Task: estimate the r2SCAN meta-GGA result for the recoil ejection of HfF from the surface of hydroxylated monoclinic HfO<sub>2</sub>(-111) (2.3 terminal and 2.3 bridging OH per nm²) with OH replaced by F at 3.1 per nm² (kick along the outward normal to the group HfF as a whole, which has 5 Hf-O and 1 Hf-F bonds to the surface and whose Hf lies 1.85 Å below the highest atom, 1.31 nm² cell at 0 K) (remark: not checked against measurements).
Answer: single-point removal energy of neutral HfF with no geometry optimization 20.57 eV